DFT results

We ran SCAN on Sc$_2$SnZn$_2$ (C2/m, No. 12) and found that its mean atomic volume is 19.0 A^3/atom.
When a vanadium dopant on a W site in α-P$_2$W (8.33% V doping) is calculated with PBEsol, the DOS near E$_F$ (about ±0.4 eV) is 0.326 states/eV per atom.
We ran r2SCAN+D3(BJ)-ATM on BaCa$_2$Cu$_2$N$_2$Sr (Amm2, No. 38) and found that its mean atomic volume is 22.1 A^3/atom.
We ran LDA on Al$_2$B$_2$GaN$_2$P$_3$ (Imm2, No. 44) and found that its DOS near E$_F$ (about ±0.4 eV) is 0.093 states/eV per atom.
We ran r2SCAN+D3(BJ) on AgGaS$_2$(010) (Pmn2$_1$, No. 31) (thickness t = 15.8 Å) and found that its electron affinity (EA) is 4.89 eV.
We ran HSE06 on neutral V$_\text{S}$ (4-fold site) in HfInMnS$_3$ (Cmcm, No. 63) (vs. pure elements, 36 atoms/cell) (remark: not the ground state; doubtful: it includes the strain energy of another functional's geometry) and found that its formation energy E$_f$ is 3.84 eV.
When Ca$_2$O$_4$Pt(100) (Pbam, No. 55) (thickness t = 11.4 Å) is calculated with SCAN+rVV10, the electron affinity (EA) is 3.77 eV.
When 1T-NbSe$_2$ is calculated with HSE06, the DOS near E$_F$ (about ±0.4 eV) is 0.461 states/eV per atom.
We ran HSE06 on the (11-20) surface of MgPb2S2Se (P-3m1) (8.1 Å film) and found that its average nearest-neighbor distance ⟨d$_{NN}$⟩ is 2.614 angstrom, its z$_{max}$ − z$_{min}$ of the slab's atomic positions is 6.658 angstrom and its smallest interatomic separation is 2.448 angstrom.
We ran LAK on AgCa$_2$CuF$_2$Te$_2$ (P$\bar{4}$m2, No. 115) (remark: doubtful: it includes the strain energy of another functional's geometry) and found that its CaCuTeF–CaAgTeF mixing energy (P4/nmm endmembers as reference) is 25.74 meV per atom.
We ran HSE06 on GaMgPd$_4$Y$_6$ (I4/mmm, No. 139) and found that its incompressibility is 71 GPa.
We ran rVV10 on At$_2$BrCl$_5$ (Cm, No. 8) and found that its mass density is 4.426 g/cm3, its average nearest-neighbor distance ⟨d$_{NN}$⟩ is 2.614 angstrom, its cell parameter a is 9.507 angstrom, its lattice constant b is 6.577 angstrom, its unit cell dimension c is 8.126 angstrom and its β angle of the conventional unit cell is 91.04 degrees.